Computed values

Q: What does HSE06 (partly with r²SCAN force constants) + T-matrix and Boltzmann transport give for P on the O site in B4 ZnO (direction-averaged, q = -1, n_def = 1e20 cm⁻³, carrier-phonon scattering not included) (remark: the same calculation in r2SCAN missed its lab check on dopants that give free carriers; the change in the bonds probably reaches beyond the atoms calculated)?
A: The κ_lat at 300 K with the defects modeled as pure mass disorder is 53.6 W/(m K).

Q: What does r2SCAN give for Al on the Ga site next to a F interstitial in InGaZnO4 (indium gallium zinc oxide) (P2/m) (ordered cation sublattice, most stable configuration taken separately for each charge state) (remark: not checked against measurements)?
A: The lowest of the three principal elastic dipole components, charge -1, Fermi level pinned to the VBM (positive = lattice dilation) is -2.5 eV, the intermediate principal value of the elastic dipole tensor (positive = expansive) for charge state -1, Fermi level at the VBM is 6.0 eV and the maximum eigenvalue of the elastic dipole tensor Pij for q = -1 and EF = E_VBM (positive = expansive) is 11.1 eV.

Q: What does HISS give for a regular Al-O bond near the interface of Al2O3 on Al0.25Ga0.75N(0001) (1.6 Å into the amorphous Al2O3 from interface 1, the Ga face, (0001), of Al0.25Ga0.75N against Al2O3, total charge 0, reaction: among the atoms of Al-O + H2O, a step that breaks Ga-O, O-Al, O-Al, Al-O and O-H and forms Ga-O, Al-O, O-H, O-Al, Al-O, Al-O and Al-O) (remark: one path at one site in one model; a more direct path may be much lower; not checked against measurements)?
A: The energy barrier from the initial state to the transition state is 0.66 eV and the activation energy of the reverse reaction is 1.25 eV.

Q: What does r2SCAN give for an extra calcium atom in organosilicate glass (SiCOH) in which every Si bears one methyl group (q = +2 e, averaged over the simulation cells) (remark: the glass is a bond-switching model)?
A: The Ca Bader charge, initial configuration of migration is 1.67 e, the M_tot at the migration IS is 0 Bohr magnetons, the d_min(Ca–X), X = any atom, migration initial state is 2.34 Å and the network deformation energy of the glass in the initial configuration of the diffusion hop is 1.67 eV.

Task: estimate the r2SCAN result for an O atom (bonded to 1 In and 3 Zn; 3.07 Å from the defect) at an O vacancy holding one H (charge +1; as H on metal; the missing O was bonded to 1 In and 3 Zn; nearest metals Zn at 1.8 Å, In at 2.1 Å, Zn at 2.3 Å, Zn at 2.5 Å and Zn at 3.6 Å) in amorphous In-Ga-Zn-O (In:Ga:Zn = 1:1:2) (remark: such values missed their lab check; a learned potential made the glass).
Answer: ¹⁷O C_Q 1.75 MHz and asymmetry ηQ of the quadrupole coupling tensor 0.45

Task: estimate the PBEsol result for the polar Pca2₁ phase of ZrO2 with 3.12 cat.% Ba and compensating vacancies on 1.56% of O sites ((111)-oriented film, ε = +3% (biaxial), one Zr31BaO63 special quasirandom structure, monodomain, x1 along the long cell axis, x3 along P referenced to fluorite) (remark: not checked against measurements).
Answer: stress-form piezoelectric constant (e33) -1.81 C/m², stress-form piezoelectric constant (e31) -3.14 C/m², stress-form piezoelectric constant (e32) -2.61 C/m², stress-form piezoelectric constant (e15) -0.56 C/m² and stress-form piezoelectric constant (e24) 0.66 C/m²

Task: estimate the r2SCAN result for an In atom (neighbours O at 2.07, 2.09, 2.16, 2.21 and 2.34 Å; nearest metal Zn at 3.21 Å; 2.28 Å from the defect) at an O vacancy (charge +1; the missing O was bonded to 2 In and 2 Zn; nearest metals In at 1.8 Å, In at 2.3 Å, Zn at 2.5 Å, Zn at 2.9 Å and Zn at 2.9 Å) in amorphous indium-zinc oxide (1:3 In:Zn) (remark: not checked against measurements; a learned potential made the glass; it may ionize in a larger cell; this method's Ga and In couplings were 30 to 70% too small in two measured radicals; the isotropic part lacks core polarization; this form is never the stable one in HSE06).
Answer: A_iso(¹¹⁵In) 463 MHz, smallest-magnitude eigenvalue of the In-115 hyperfine matrix 452 MHz, principal hyperfine parameter Aii of ¹¹⁵In (second largest in magnitude) 454 MHz and principal value of A(¹¹⁵In) with the largest magnitude 484 MHz

Q: What does ωB97M-V/SMD//B3LYP-D4 with no outer waters give for the aqueous conversion of [Ce(NO3)(H2O)8]²⁺ (capped square antiprismatic, doublet, ligand bound by 1 O) to [Ce(NO3)(H2O)6]²⁺ (dodecahedral, doublet, ligand bound by 2 O) (balanced by liquid water; ligand, in any protonation state: nitrate) (remark: not checked against measurements)?
A: The standard ΔG at 25 °C is -9.9 kJ mol⁻¹.

Q: What does r²SCAN+rVV10 give for Cu adatom on a free-standing 1T-TiS2 monolayer with a nearest-neighbour S divacancy across the layer, one vacancy in the top and one in the bottom face (adsorption site, 46-atom periodic sheet)?
A: The E_vac − EF on the atom's side is 5.55 eV.

Task: estimate the ωB97X-D3(BJ) result for gaseous AlCl2(Me-amd)⁻ (doublet, anion of: dichloro(N,N'-dimethylacetamidinato)aluminium) (remark: the ion is at best metastable).
Answer: zero-point vibrational energy 3.613 eV

Task: estimate the PBEsol result for tetragonal (P42/nmc) ZrO2 with Gd on 6.25% of the cation sites and compensating vacancies on 1.56% of the O sites (clamped to the polar phase's (001) plane at 0% biaxial strain, in its own lowest orientation, one quasi-random Zr30Gd2O63 cell) (remark: not checked against measurements).
Answer: short lattice constant of the pseudocubic cell 5.077 Å, intermediate-length cell edge in the pseudocubic setting 5.084 Å and largest pseudocubic lattice parameter 5.262 Å

Task: estimate the HSE06 result for a Ni interstitial in fluorite CaF2 (remark: the guest may have taken a host atom's site).
Answer: nearest-neighbour Ni–F distance, charge state -1 1.94 Å

Q: What does r2SCAN give for an Ar interstitial in ZrSiO4 (I4_1/amd) (remark: the guest may have taken a host atom's site)?
A: The QTAIM charge of the Ar atom with the defect in the +2 charge state is 0.00 e.

Q: What does transition-state theory on PBE0-D3(BJ) give for the gas-phase reaction WCl5 + H2O → WCl4(OH) + HCl (remark: not checked against measurements; spin-orbit coupling is treated only roughly; the barrier from the reactants' complex may be much higher)?
A: The log10 of the rate per molecule in s⁻¹ at a co-reactant partial pressure of 100 Pa and 200 °C is 1.4, the log10 of the rate per molecule in s⁻¹ at a co-reactant partial pressure of 100 Pa and 300 °C is 1.7 and the log10 of the rate per molecule in s⁻¹ at a co-reactant partial pressure of 100 Pa and 400 °C is 1.9.

Q: What does rev-vdW-DF2 give for an ordered monolayer of the carboxylic acid C13H23F3O2 (R-COOH → RCOO* + ½ H2, R = 12,12,12-trifluorododecyl) on (111) face of bare copper (3.64 molecules per square nanometre, with 1 in the computational cell) (remark: this kind of calculation missed its lab check)?
A: The z_max(molecules) − z_max(uncoated surface), excluding H atoms is 14.3 Å.

Q: What does RPBE//r²SCAN+rVV10 give for the etch step *OH + *OH → *O + H2O(g) (H2O forming from OH and a neighbouring OH; once the site has reacted with 2 HBr) on bare SrO-terminated tetragonal SrTiO3(001) (A = 1.21 nm² per surface cell) (remark: not checked against measurements; a higher saddle may lie on the way; the initial surface may have a lower form; the product is barely a minimum; the saddle covers only a later part of the step; the saddle covers only part of the step)?
A: The ETS − E_products(ads) is 0.03 eV.

Q: What does ωB97M-V/SMD//B3LYP-D4 give for H2PO4⁻-assisted hydrolysis of the Si–N bond in Si(NH2)3-N(SiH3)2 (a silicon nitride cluster model) in aqueous solution (associative pathway, 3 additional explicit waters, etchant concentration 1 mol/L) (remark: this method missed its lab check)?
A: The ΔE(IM3, adduct) relative to separated reactants is -48.2 kJ mol⁻¹, the TS4 electronic energy relative to infinitely separated reactants (Si-N bond scission) is -43.9 kJ mol⁻¹ and the electronic energy of the exit-channel complex relative to the separated-reactant asymptote is -136.7 kJ mol⁻¹.

Q: What does harmonic transition-state theory on r²SCAN+rVV10//rev-vdW-DF2 give for O2* dissociation to 2 O* on Rh(111) pre-covered with 11.9 O atoms/nm² (lateral cell area: 1.01 nm²) (remark: the same calculation in rev-vdW-DF2 missed its lab check on clean surfaces' barriers; the slab's lower magnetic state isn't used)?
A: The base-10 logarithm of the forward reaction rate constant in s⁻¹ at 200 °C is 7.9, the base-10 logarithm of the forward reaction rate constant in s⁻¹ at 300 °C is 8.8, the base-10 logarithm of the forward reaction rate constant in s⁻¹ at 400 °C is 9.4 and the log10 of the backward rate constant in site⁻¹ s⁻¹ at 300 °C and unit coverages is -6.4.

Task: estimate the HSE06 result for Pd on S's site in free-standing monolayer 2H-MoS2 (remark: such sites, shapes and spins missed their lab check).
Answer: total spin moment, charge state 0 0.0 Bohr magnetons, nearest-neighbour Pd–Mo distance in charge state 0 2.66 Å, Bader charge on Pd (q = 0) -0.17 e, total spin moment, charge state -1 1 Bohr magnetons, nearest-neighbour Pd–Mo distance in charge state -1 2.64 Å and Bader charge on Pd (q = -1) -0.20 e

Q: What does DD-r²SCAN give for interstitial Ge in 4H-SiC (P63mc) (in the lowest form on its migration path) (remark: a rival form or path lies close; not checked against measurements)?
A: The trace of the relaxation volume tensor for q = +2, EF at the VBM is 14.2 Å³ and the charge-state +2 relaxation volume, Fermi level pinned to the conduction band edge is 15.2 Å³.

Task: estimate the RPBE//rev-vdW-DF2 result for the reaction SiCl2N(CH3)2* → N(CH3)2* + SiCl2* on Si-terminated MnP-type RhSi(011) (axes b < a < c).
Answer: Ea from the adsorbed reactant 0.39 eV

Q: What does RPBE//rev-vdW-DF2 give for surface decomposition of Al(CH3)2ClI* to Al(CH3)2I* + Cl* on the Al termination of θ-CuAl2(001) (remark: a lower path, on which other bonds change too, may exist)?
A: The Ea from the adsorbed reactant is 0.74 eV.

Q: What does HSE06 (relaxed in HSE06) give for the N dopant at the O site of amorphous In-Ga-O with cation ratio In:Ga = 1:2 (O site with Ga–O = 1.84 Å and In–O = 2.11, 2.19 Å before defect formation) (remark: a learned potential made the glass; not checked against measurements, and a related check on crystals missed; the RPA puts such levels lower in energy; one site in one model; includes a lasting rearrangement of the glass)?
A: The Ec − ε(-1/+1) is 0.91 eV.

Task: estimate the ωB97M-V//ωB97X-D3(BJ) result for the gas-phase ion-pair formation e⁻ + SnF4(OH2) → SnF4⁻ + H2O⁺ + e⁻ (remark: not checked against measurements).
Answer: thermodynamic threshold energy at 0 K 10.72 eV